Computed values

Calculations on rhombohedral Al2InGaO6 (#146) (+1.6% [11-20] uniaxial strain) with PBE (remark: doubtful) yield a hole mass (harmonic mean over directions) of 1.743 m_e.
Calculations on RhPtCu6 (P-6m2) (+2% biaxial strain in the (10-10) plane) with PBEsol yield a density of states within about 0.2 eV of the Fermi level of 0.576 states/eV per atom.
With PBEsol, we obtain for rhombohedral Si5Sn (#155) a density of states within about 0.2 eV of the Fermi level of 0.391 states/eV per atom.
With CHGNet 0.3.0 (machine-learned potential), we obtain for a two-dimensional crystal of WSSe (biaxially strained in plane by -0.75%) (remark: without LO-TO splitting) a highest zone-center phonon of 390 cm-1.
Calculations on orthorhombic YSc6InN8 (#65) ((001)-plane biaxial strain: +3%) with PBE yield a lattice constant a of 6.687 Å, a lattice constant b of 9.498 Å, a lattice constant c of 6.407 Å, a density of 4.779 g/cm³, a mean distance to the nearest neighbour of 2.298 Å and a shortest distance from Sc to its first shell of neighbours of 2.253 Å.
With LDA, we obtain for In2YAlN4 (Cm) (remark: doubtful: it includes the strain energy of another functional's geometry) a formation energy of -1.04 eV/atom.
Calculations on NbSiO4 (P2) with PBEsol yield a mean distance from the Nb site to its 4 nearest neighbours of 1.894 Å.
Calculations on cubic perovskite PbGeO3 (-1% [001] uniaxial strain) with vdW-DF-cx yield a theoretical band gap of 0.00 eV. In experiments on PbGeO3 (phase not stated), the optical gap is 3.94 eV (powder, nanostructure, flower-like microstructures of nanorods 100-300 nm wide, optical absorption edge).